## monoclinic Cr3Se2S2 (space group C2/m)
r²SCAN results
ΔH_f: -0.92 eV per atom

## orthorhombic Sc4AuSnO (space group Cmcm)
r²SCAN results
ΔH_f: -1.43 eV per atom